First-principles data

1. NiZn2Al6 [P-62m]: DFT (LDA) DOS near E_F (about ±0.2 eV) 0.297 states/eV per atom
2. MgPSe3 [No. 148], 2D sheet, thickness of 2 layers: rVV10 energy of cleavage 0.34 J m⁻²
3. alpha-NiMoO4, O-site N (NO) (site 3 of 5), 3.12% N doping: DFT (r2SCAN) a-axis length 9.515 Å, length of lattice vector b 8.743 Å, lattice parameter c 7.635 Å, doped-site bond distance d_avg, averaged over the 4 nearest neighbours 2.044 Å, volume change per atom -0.377 %
4. SrAuAl intermetallic [No. 62]: DFT (r2SCAN) a-axis length 7.636 Å, length of lattice vector b 4.703 Å, lattice parameter c 7.876 Å, density 7.316 g/cm^3, mean nearest-neighbour distance 2.840 Å, mean bond length at the Sr site for 16-fold coordination 3.497 Å
5. LaYBi [P4/nmm]: DFT (r2SCAN) a-axis length 4.677 Å, lattice parameter c 8.991 Å
6. indium gallium aluminum phosphide InGaAlP3 [No. 1]: HSE12s theoretical largest energy gap near the Fermi level 2.014 eV, theoretical HOMO-LUMO energy gap ΔE_HL 2.014 eV
7. palladium phosphide Pd2P [No. 225]: r2SCAN+D3(BJ)-ATM atomic volume 15.2 A^3/atom
8. CsCl-type TiRu, Ru-site Nb (NbRu), 1 in every 16 substituted: DFT (r2SCAN) DOS near E_F (about ±0.4 eV) 0.413 states/eV per atom
9. francium cadmium phosphide FrCdP [No. 129], (100) surface plane, 11.2 Å slab: hybrid DFT (HSE06) electron affinity (EA) 2.54 eV
10. Ti3Sn intermetallic [No. 221], Ti-site Lu (LuTi), 1 in every 24 substituted: DFT (r2SCAN) a-axis length 4.176 Å, doped-site bond distance d_avg, averaged over the 12 nearest neighbours 3.025 Å, volume change per atom 1.546 %
11. A15 V3Rh: DFT (PBEsol) DOS near E_F (about ±0.4 eV) 0.961 states/eV per atom
12. delafossite ScCuO2 [No. 166], Cu-site Ge (GeCu), 1 in every 7 substituted: DFT (r2SCAN) substitutional energy 1.42 eV